Computed values

Q: What does Boltzmann equation in r2SCAN, with O's mass set to 64 give for GdLa3O [Pm-3m, cubic] (temperature: 300, mass of: O, mass: 64.0)?
A: The mean phonon Γ/ω at room temperature (r2SCAN BTE, atomic mass of one species altered) is 1.40 %, the off-diagonal share of the phonon thermal conductivity at room temperature from r2SCAN Boltzmann transport with one atomic species assigned a different mass is 2.00 %, the r2SCAN BTE 4ph share of heat-carrying phonon scattering at room temperature with mass substitution on one element is 10.0 % and the κ-weighted median phonon MFP at room temperature with mass substitution on one element (Boltzmann transport, r2SCAN meta-GGA) is 20.6 nm.